Mg$_3$Cd$_3$Pt$_4$Au$_2$ in #139 was studied in r²SCAN (remark: doubtful), where its enthalpy of mixing ΔH$_{mix}$ from the P4/mmm end members Mg$_3$Pt$_2$Au and Cd$_3$Pt$_2$Au equals 1.384 meV per atom.